Calculated properties

| Crystal | System | Method | Remark | Result |
|---|---|---|---|---|
| F on O's site in amorphous InGaZnO4 of low density (4.75 g/cm³) | at an O site originally bonded to Ga at 1.82 Å, In at 2.06 Å, In at 2.11 Å | HISS | a learned potential made the glass; not checked against measurements; one site in one model | reaction energy for filling the oxygen vacancy with ½F2 (charge state 0 → +1, Fermi level at the CBM, negative if favorable) -4.11 eV; reaction energy for filling the oxygen vacancy with ½F2 (charge state +2 → +1, Fermi level at the CBM, negative if favorable) -4.95 eV |
| F on O's site in amorphous Ga2O3 | at an O site originally bonded to Ga at 1.83 Å, Ga at 1.93 Å, Ga at 1.95 Å | r2SCAN meta-GGA | a learned potential made the glass; not checked against measurements; one site in one model | reaction energy for filling the oxygen vacancy with ½F2 (charge state 0 → +1, Fermi level at the CBM, negative if favorable) -4.57 eV; reaction energy for filling the oxygen vacancy with ½F2 (charge state +2 → +1, Fermi level at the CBM, negative if favorable) -5.11 eV |
| Cl on O's site in amorphous In-Ga-Zn oxide (In:Ga:Zn = 3:2:1) | at an O site originally bonded to Ga at 1.97 Å, In at 2.12 Å, In at 2.19 Å, In at 2.22 Å | HSE06 hybrid DFT | a learned potential made the glass; not checked against measurements; one site in one model | reaction energy for filling the oxygen vacancy with ½Cl2 (charge state 0 → +1, Fermi level at the CBM, negative if favorable) -1.60 eV; reaction energy for filling the oxygen vacancy with ½Cl2 (charge state +2 → +1, Fermi level at the CBM, negative if favorable) -1.45 eV |